formula; case; theory; remark; ¹¹⁵In quadrupole coupling C_Q (eQV_zz/h) [MHz]
low-density non-crystalline InGaZnO4 (mass density 5.24 g/cm³); "In atom (bonded to 5 O; 3.37 Å from the defect) at an O vacancy holding two H (charge +2; as one H on metal and a hydroxyl; the missing O was bonded to 2 In and 2 Zn; nearest metals In at 2.0 Å, In at 2.2 Å, Zn at 2.2 Å, Zn at 2.3 Å and Ga at 3.4 Å)"; LAK on r²SCAN geometries; "such values missed their lab check, which had only other elements; a learned potential made the glass"; -227